Simulation summary

Crystal & Symmetry & Theory & Result \\
\hline
skutterudite SrCo$_{4}$Sb$_{12}$ & - & DFT (r2SCAN) & density of states at the Fermi energy including spin-orbit interaction 0.34 per eV per atom \\
K2TiSeS2 & Cmcm & r²SCAN+rVV10 & occupation n_3p per S atom 4.9; occupied S 3p band center relative to the valence band maximum -2.30 eV \\
NiTiTe$_{2}$ & Pmna & r²SCAN+rVV10 & interband contribution to ε$_{2}$ at 3 eV 13; interband contribution to ε$_{2}$ at 5 eV 7.6 \\
Ni5B3 & I4/mcm & DFT (r2SCAN) & intensity reflection coefficient at 450 nm 55 %; intensity reflection coefficient at 550 nm 57 %; intensity reflection coefficient at 633 nm 66 %; intensity reflection coefficient at 650 nm 66 % \\
V$_{4}$C$_{3}$As & P6$_{3}$/mmc & DFT (r2SCAN) & optical absorption per unit volume of a small spherical particle in water between 400 and 700 nm 15 μm²/μm³; optical absorption per unit volume of a small spherical particle in water between 700 and 1350 nm 3.5 μm²/μm³ \\
CaLa4As5 & Immm & r²SCAN+rVV10 & resistivity–mean free path product along the worst axis 44.6 ×10⁻¹⁶ Ω m² \\
KLi$_{2}$I$_{3}$ & P$\bar{4}$m2 & r²SCAN+rVV10 & average volume per atom 34 Å3/atom \\
L12 ScGa$_{3}$ & Pm$\bar{3}$m & DFT (r2SCAN) & Sc 3d partial density of states at the Fermi level per eV per Sc atom 0.55; Ga 4s partial density of states at the Fermi level per eV per Ga atom 0.13; Ga 4p partial density of states at the Fermi level per eV per Ga atom 0.24 \\